Simulation summary

When beta-NaFeO2-type magnesium silicon nitride (on the lattice of MnSiN2) is calculated with DFT (LDA), the electron effective mass m* is 0.38 mₑ.